Computed values

33R-SiC, -1.2% biaxial strain in the (10-10) plane
functional: HSE06
computed minimum vertical band gap: 4.126 eV
measured: unstrained SiC (cubic, F-43m): smallest direct gap 6.0 eV (300 K)

rhombohedral Ga<sub>4</sub>AlN<sub>2</sub>As<sub>3</sub> (R3m), +2% biaxial strain in the (0001) plane, other dimensions held
functional: PBEsol
density of states N(E) averaged over approximately E<sub>F</sub> ± 0.2 eV: 0.075 states/eV per atom
strain energy: 7.886 meV atom⁻¹
average in-plane normal stress (+ tensile, − compressive): 3.782 GPa

monoclinic vanadium tin oxide V<sub>3</sub>SnO<sub>8</sub> (P2), +2.25% biaxial strain in the (100) plane
functional: MACE-MPA-0 (machine-learned potential)
strain energy: 8.139 meV atom⁻¹
average in-plane normal stress (+ tensile, − compressive): 5.331 GPa

cubic Li<sub>4</sub>HF<sub>3</sub> (Pm-3m)
functional: PBEsol
elastic modulus C<sub>44</sub>: 57.71 GPa
ν<sub>VRH</sub>: 0.189
longitudinal wave velocity of the polycrystalline aggregate: 7.580 km s⁻¹
shear sound speed (polycrystalline): 4.697 km s⁻¹
elastic-constant Debye temperature T<sub>D</sub>: 769.3 K

monoclinic RuNiCo<sub>4</sub> intermetallic (C2/m)
functional: PBEsol
density of states N(E) averaged over approximately E<sub>F</sub> ± 0.2 eV: 1.569 states/eV per atom
spin polarization near E<sub>F</sub>: -47.24 %
largest atomic spin magnetic moment: 1.826 Bohr magnetons

tetragonal MnPtCu<sub>2</sub> intermetallic (P4/mmm), at 5 GPa
functional: HSE06
computed band gap: 0.0 eV

rhombohedral lead aluminum zirconium oxide PbAl<sub>2</sub>ZrO<sub>6</sub> (R32)
functional: HSE06
computed band gap: 3.3 eV

tetragonal hafnium tantalum tungsten germanide HfTaW<sub>2</sub>Ge<sub>2</sub> (P4mm)
functional: LAK
V/N: 17 A^3/atom

orthorhombic Zn<sub>4</sub>S<sub>2</sub>SeTe (Aem2)
functional: HSE06
V/N: 23 A^3/atom

tetragonal Ti<sub>2</sub>Pd<sub>5</sub>Cu intermetallic (I4/mmm)
functional: MACE-MPA-0 (machine-learned potential)
elastic modulus C<sub>44</sub>: 86.02 GPa
ν<sub>VRH</sub>: 0.302
longitudinal wave velocity of the polycrystalline aggregate: 5.431 km s⁻¹
shear sound speed (polycrystalline): 2.891 km s⁻¹
elastic-constant Debye temperature T<sub>D</sub>: 392.0 K

tetragonal zirconium iron carbide ZrFeC<sub>2</sub> (P4/nmm)
functional: r2SCAN
incompressibility: 266 GPa

orthorhombic Sr<sub>4</sub>SeTe<sub>3</sub> (Cmmm), +1.2% uniaxial strain along [100]
functional: GLLB-SC
remark: doubtful
electron band mass: 0.38 m₀

hexagonal mercury beryllium phosphide HgBeP (P6<sub>3</sub>/mmc), on the lattice of NaBeP
functional: HSE06
computed band gap: 0.0 eV

triclinic C<sub>12</sub>H<sub>10</sub>CuN<sub>12</sub> (P-1), +1.5% biaxial strain in the (001) plane
functional: AK13
largest atomic spin magnetic moment: 0.660 Bohr magnetons

monoclinic RuNi<sub>2</sub>Cu<sub>3</sub> intermetallic (Pm), +2% biaxial strain in the (010) plane
functional: MACE-MPA-0 (machine-learned potential)
V/N: 12 A^3/atom

orthorhombic CoNiAgCu intermetallic (Pmm2)
functional: SevenNet-0 (machine-learned potential)
shear modulus (VRH average): 33.26 GPa
Hill-averaged Young's modulus: 92.12 GPa
ν<sub>VRH</sub>: 0.385
longitudinal wave velocity of the polycrystalline aggregate: 4.380 km s⁻¹
shear sound speed (polycrystalline): 1.894 km s⁻¹
elastic-constant Debye temperature T<sub>D</sub>: 271.3 K

orthorhombic CuC<sub>2</sub>N<sub>3</sub> (Cmcm)
functional: rVV10
electron band mass: 0.38 m₀

PbSeS (P-4m2)
functional: vdW-DF-cx
remark: doubtful: it relaxed to a cell whose proportions differ from the given one's by over 8%
V/N: 28 A^3/atom

Ir4In3Pb3 (P2/m)
functional: r2SCAN
incompressibility: 129 GPa

tetragonal neptunium gold germanide NpAu<sub>2</sub>Ge<sub>2</sub> (I4/mmm)
functional: PBEsol
remark: not the ground state; doubtful
density of states N(E) averaged over approximately E<sub>F</sub> ± 0.2 eV: 2.009 states/eV per atom

rhombohedral indium gallium aluminum nitride InGa<sub>4</sub>Al<sub>2</sub>N<sub>7</sub> (R3m)
functional: MACE-MPA-0 (machine-learned potential)
remark: without LO-TO splitting
top zone-centre optical mode: 757 1/cm

rhombohedral InGa<sub>3</sub>As<sub>3</sub>Sb (R3m)
functional: WC
density of states N(E) averaged over approximately E<sub>F</sub> ± 0.2 eV: 0.077 states/eV per atom

rhombohedral scandium tungsten oxide Sc<sub>6</sub>WO<sub>12</sub> (R-3), at 3 GPa
functional: r2SCAN
hole conductivity effective mass (directional harmonic mean): 1.172 m₀

rhombohedral Ba<sub>4</sub>AsO<sub>6</sub> (R-3c)
functional: r2SCAN
E<sub>form</sub>: -2.4 eV per atom